Computed values

Compound & Space group & Theory & Remark & Energy relative to the composition-weighted average of SnSi2O6 and GeSi2O6 in their C2/c forms [meV per atom] \\
\hline
monoclinic SnGeSi4O12 & C2 & WC & doubtful: it includes the strain energy of another functional's geometry & 7.243 \\